First-principles data

CaO6SeSn (P312, trigonal) / LDA / volume per atom: 12.1 Å3/atom
KO2Sb (C2/c, monoclinic) / AM05 / volume per atom: 19.1 Å3/atom
F6RaRb (Pm-3, cubic), -2% uniaxial deformation along [001] / r²SCAN / volume per atom: 17.4 Å3/atom
Hf2C (P-3m1) / PBEsol / volume per atom: 16.1 Å3/atom